Calculated properties

1. CdIn₂GeSbAs₃ (Cm), uniaxially strained by +1.5% along [010]: r2SCAN mean atomic volume 28.6 Å^3/atom
2. Mg₂CdZnSe₄ (P-42m): SevenNet-0 (machine-learned potential) lowest ω_opt(Γ) (< 0 if imaginary) 57.10 cm-1
3. AgNO3 (R-3c), +4.5% shear strain between [0001] and [11-20]: HSE06+BSE Eb^exc of the direct-exciton ground state 1.436 eV, lowest optically allowed excitonic transition energy 2.795 eV
4. InBiS2 (C2/m), at 2 GPa: optB88-vdW mean density of states in a window of roughly ±0.4 eV centred on EF 0.135 states/eV per atom